ZnCu$_2$GeS$_2$TeSe (#1) by r2SCAN meta-GGA => atomic volume 21.3 Å³ per atom
AgCuGe$_2$P$_2$S$_2$ (#6) by GGA-PBEsol => atomic volume 19.8 Å³ per atom
GaAgMg$_2$S$_4$ (#121) by GGA-PBEsol => atomic volume 21.7 Å³ per atom
RhHfAs (#189) by PET-MAD-S 1.6 (machine-learned potential) => atomic volume 16.2 Å³ per atom
AlAg$_2$La$_8$ (#12) by r2SCAN meta-GGA => atomic volume 32.0 Å³ per atom
NaKTeBr$_6$ (#149) by r2SCAN meta-GGA => atomic volume 36.6 Å³ per atom
Ni$_9$W$_4$ (#166) by PET-OMat-S (machine-learned potential) => atomic volume 12.2 Å³ per atom
CsK3Sc2In2O8 (C2/m) by GGA-PBEsol => atomic volume 14.7 Å³ per atom
Fe$_5$C$_2$ (#15) by GGA-PBEsol => atomic volume 8.8 Å³ per atom
Cd5Se2Te3 (Imm2) by bond-order (force field) => atomic volume 31.3 Å³ per atom
ordered CaNi$_2$Al$_{0.5}$Ga$_{1.5}$ (#21) by MACE-MPA-0 (machine-learned potential) => atomic volume 17.0 Å³ per atom
CoV$_2$ (#140) by PET-OMat-S (machine-learned potential) => atomic volume 12.7 Å³ per atom
Nb4Mo8Ir3Rh (Cm) by PET-MAD-S 1.6 (machine-learned potential) => atomic volume 15.9 Å³ per atom
MoPAs (#12) by GGA-PBEsol => atomic volume 15.3 Å³ per atom
NbScGe (#139) by r²SCAN+SOC => atomic volume 18.9 Å³ per atom
Ti$_6$C$_2$O (#136) by r2SCAN meta-GGA => atomic volume 12.8 Å³ per atom